Al$_2$Ga$_2$P$_3$N in #121 by PW91 (remark: doubtful: it includes the strain energy of another functional's geometry) -> formation energy -0.55 eV per atom
corundum-type Rh$_2$O$_3$ by WC -> formation energy -0.81 eV per atom [lab value: Rh2O3 (phase not stated): formation enthalpy -91.5 kcal/mol (298 K)]
Y$_2$LuLaO$_6$ in #8 by PBEsol -> formation energy -3.58 eV per atom
Ti5Te2Se2 in C2/m by PET-OMat-S (machine-learned potential) -> formation energy -0.88 eV per atom
AlGaNAs in #156 by PET-OMat-S (machine-learned potential) -> formation energy -0.26 eV per atom
Ga3AlN4 in P3m1 by rev-vdW-DF2 (remark: doubtful: it includes the strain energy of another functional's geometry) -> formation energy -0.84 eV per atom
Al$_4$Tl$_4$P$_4$Sb$_3$As in #156 by PBEsol -> formation energy 0.02 eV per atom
YSc2In2N5 in R-3m by PET-OMAD-S (machine-learned potential) -> formation energy -1.12 eV per atom